Within DFT (PBEsol), trigonal PtAuIn2 (P-3m1) is found to have a resistivity–mean free path product in the basal plane of 8.516 10⁻¹⁶ Ω m² and a Poisson's ratio (Hill) of 0.399.
rhombohedral Y2TeS (R-3m) was studied in DFT (PBEsol), where its resistivity–mean free path product in the basal plane equals 30.48 10⁻¹⁶ Ω m², its Poisson's ratio (Hill) equals 0.291, its polycrystalline longitudinal elastic wave velocity vl equals 4.809 km s⁻¹, its S-wave velocity of the polycrystalline material equals 2.612 km s⁻¹ and its ΘD (elastic) equals 300.5 K.
Within DFT (PBEsol), MgPd2Ga (P4/mmm) is found to have a resistivity–mean free path product in the basal plane of 7.920 10⁻¹⁶ Ω m², a ρ0λ along c of 9.207 10⁻¹⁶ Ω m² and a Poisson's ratio (Hill) of 0.378.
tetragonal CaYRu2Si2 (P4mm) was studied in DFT (PBEsol), where its resistivity–mean free path product in the basal plane equals 17.26 10⁻¹⁶ Ω m², its ρ0λ along c equals 27.48 10⁻¹⁶ Ω m², its Poisson's ratio (Hill) equals 0.253, its polycrystalline longitudinal elastic wave velocity vl equals 5.456 km s⁻¹, its S-wave velocity of the polycrystalline material equals 3.139 km s⁻¹ and its ΘD (elastic) equals 388.2 K.
tetragonal Ti2Nb (I4/mmm) was studied in BEEF-vdW, where its resistivity–mean free path product in the basal plane equals 7.323 10⁻¹⁶ Ω m² and its ρ0λ along c equals 5.983 10⁻¹⁶ Ω m².
TiRuPdGa (I-4m2) (on the lattice of ZrRuPdGa) was studied in DFT (PBEsol) (remark: doubtful: two programs disagree under PBEsol), where its resistivity–mean free path product in the basal plane equals 102.3 10⁻¹⁶ Ω m².
Within DFT (PBEsol), tetragonal Ta2CuAl (I4/mmm) is found to have a resistivity–mean free path product in the basal plane of 8.333 10⁻¹⁶ Ω m², a ρ0λ along c of 29.37 10⁻¹⁶ Ω m² and a Poisson's ratio (Hill) of 0.328.
tetragonal MgScSi2 (P4/mmm) was studied in r2SCAN meta-GGA, where its resistivity–mean free path product in the basal plane equals 8.260 10⁻¹⁶ Ω m² and its ρ0λ along c equals 11.86 10⁻¹⁶ Ω m².